Simulation summary

| crystal | symmetry | system | method | result | measured |
|---|---|---|---|---|---|
| copper (Cu) | - | - | PBEsol | electron-phonon coupling constant λ 0.118; electron mean free path at 300 K 40.34 nm | electron–phonon coupling constant 0.08 (femtosecond pump-probe reflectivity) |
| MgCdS2 | P-4m2 | - | PBEsol | atomic volume 24 Å3/atom | - |
| ordered In0.5Ga0.5P | R-3m | - | PBEsol | atomic volume 18 Å3/atom | - |
| MgCuO2 | R3m | - | r2SCAN | computed band gap 0.0 eV | - |
| scheelite-type NaO4Re | - | - | PBEsol | E_f -1.9 eV per atom | formation enthalpy -249.4 kcal/mol (298 K) |
| IrCuIn2 | P4/mmm | - | PBEsol | E_f 0.0 eV per atom | - |
| ordered CaSe0.5S0.5 | P4/mmm | - | LDA | K0 62 GPa | - |
| ordered Mg0.5Zn0.5O | P3m1 | uniaxially strained by +3% along [0001] | PBEsol | atomic volume 12 Å3/atom | - |